Calculations on In₃SbO₇ (Pnma) (non-spin-polarized) with HSE06 yield a computed least direct gap of 2.58 eV and a density of 7.20 g/cm³.